We ran rMGGAC on BeHgS2 (P-4m2, tetragonal) and found that its electron effective mass is 0.24 electron masses.

When ordered Ba0.25Sr0.5Ca0.25Se (P2/m, monoclinic) is calculated with rev-vdW-DF2 (remark: doubtful), the electron effective mass is 0.37 electron masses.

We ran vdW-DF2 on ordered Cs0.5Rb0.5GaS2 (C2, monoclinic) and found that its electron effective mass is 0.31 electron masses.

We ran DFT-r2SCAN on Li2MgC2O6 (R-3m, rhombohedral) and found that its electron effective mass is 1.01 electron masses.

We ran r²SCAN+rVV10 on ordered PbCdSe0.5Te1.5 (Pm, monoclinic) (remark: doubtful) and found that its electron effective mass is 0.24 electron masses.

When ordered MgSi0.5Ge0.5As2 (I-4, tetragonal) is calculated with WC, the electron effective mass is 0.09 electron masses.

When NaLiCdSnS3Se (P1, triclinic) is calculated with DFT-PBEsol, the electron effective mass is 0.22 electron masses.

We ran rVV10 on ordered Si0.5Ge0.5SSe (Imma, orthorhombic) and found that its electron effective mass is 0.25 electron masses.

We ran DFT-r2SCAN on Na3Tl2InO6 (C2/m, monoclinic) and found that its electron effective mass is 0.27 electron masses.

When Li2ScO2F (P-3m1) is calculated with TASK (remark: doubtful), the electron effective mass is 1.42 electron masses.

We ran r²SCAN+rVV10 on CsSbTeO6 (P312, trigonal) and found that its electron effective mass is 0.50 electron masses.

When CaThBr6 (C2/m) is calculated with rVV10 (remark: doubtful), the electron effective mass is 1.83 electron masses.

When Rb2TeO2F4 (C2/m) is calculated with r²SCAN+D4, the electron effective mass is 0.82 electron masses.

When ordered Hg0.4Zn0.6Se0.4Te0.6 (R3m, rhombohedral) is calculated with MGGAC, the electron effective mass is 0.11 electron masses.

We ran DFT-r2SCAN on Ca2MgSbAs (Cmc21) and found that its electron effective mass is 0.34 electron masses.

We ran r²SCAN+D3(BJ) on ordered HfSe2I1.5Br0.5 (P1, triclinic) and found that its electron effective mass is 0.73 electron masses.

When scandium orthoniobate (ScNbO4) (I41/amd, tetragonal) is calculated with DFT-r2SCAN, the electron effective mass is 0.99 electron masses.

We ran OFR2 on LaPtBiO6 (P312, trigonal) and found that its electron effective mass is 0.94 electron masses.

When LaHBr2 (R3m, rhombohedral) is calculated with r²SCAN+D3(BJ), the electron effective mass is 1.93 electron masses.

When Lu5YO9 (P3m1, trigonal) is calculated with TASK, the electron effective mass is 0.84 electron masses.

We ran DFT-PBEsol on Pb3Hg2Se5 (R3m) and found that its electron effective mass is 0.13 electron masses.

When Cs2ZrBr6 (P-3m1) is calculated with r²SCAN+rVV10 (remark: doubtful), the electron effective mass is 1.95 electron masses.

We ran DFT (LDA) on PbAl2Si2O8 (P-3, trigonal) and found that its electron effective mass is 0.61 electron masses.

We ran DFT-PBEsol on Cs2ZnF4 (I4/mmm, tetragonal) and found that its electron effective mass is 0.45 electron masses.